First-principles data

When AgCuCl2 (space group R-3m, #166) is calculated with PET-MAD-S 1.6 (machine-learned potential), the elastic constant C11 is 33.05 GPa, the elastic constant C12 is 80.10 GPa, the elastic constant C13 is 53.58 GPa, the elastic constant C33 is 78.84 GPa and the elastic constant C44 is 3.74 GPa.

We ran SevenNet-l3i5 (machine-learned potential) on PbSi4C5 (space group I-4) and found that its bulk modulus is 180 GPa.

When InGa2AlO6 (space group R3, #146) (-2% [0001] uniaxial strain) is calculated with MACE-MPA-0 (machine-learned potential), the energy relative to the unstrained cell is 3.106 meV/atom and the uniaxial stress, positive in tension is -4.819 GPa.

We ran r²SCAN on WCu5 (space group P6322) and found that its formation energy is 0.37 eV/atom.